We ran HSE06 on Be8Sn7GeAs16 (space group I-4) and found that its ΔEf is -0.24 eV/atom.

We ran HSE06 on RbAgO (space group I4/mmm) and found that its ΔEf is -0.73 eV/atom.

We ran r2SCAN on HfZr2N (space group Cmc21) and found that its ΔEf is -1.03 eV/atom.

When Y27NiB53 (space group P-6m2, hexagonal) is calculated with r2SCAN, the ΔEf is -0.61 eV/atom.

We ran r²SCAN+rVV10 on Na2ZnSnO4 (space group P2/m, monoclinic) and found that its ΔEf is -1.88 eV/atom.

When epsilon1-Cu3Ge (space group Pmmn) is calculated with r²SCAN+rVV10, the ΔEf is 0.00 eV/atom.

We ran r2SCAN on Mn3As (space group Cmcm, orthorhombic) and found that its ΔEf is -0.28 eV/atom.

We ran r2SCAN on V9Zn (space group Cmmm) and found that its ΔEf is -0.01 eV/atom.

When Bi7ScSb8O32 (space group C2, monoclinic) is calculated with r2SCAN, the ΔEf is -1.61 eV/atom.

We ran r2SCAN on KGd(CO3)2 (space group P3m1, trigonal) and found that its ΔEf is -2.21 eV/atom.

When MnIr7 (space group Fm-3m, cubic) is calculated with r²SCAN+rVV10, the ΔEf is -0.14 eV/atom.

When LiPdCd3 (space group Cmcm, orthorhombic) is calculated with r2SCAN, the ΔEf is -0.34 eV/atom.

When Cd8Zn8Te12Se3S (space group C2, monoclinic) is calculated with HSEsol, the ΔEf is -0.61 eV/atom.

When K2NiF4-type Ba2ZrO4 is calculated with r2SCAN, the ΔEf is -3.39 eV/atom.

When Bi17Sc6SbO36 (space group P1) is calculated with HSEsol, the ΔEf is -1.77 eV/atom.

We ran r²SCAN+rVV10 on Sr3BiBr3 (space group I4132, cubic) and found that its ΔEf is -1.94 eV/atom.